At the r²SCAN+rVV10 level, a TiNiSi-type SnPtLa(010) slab (Pnma) shows a surface energy per unit area of 1.23 J m⁻².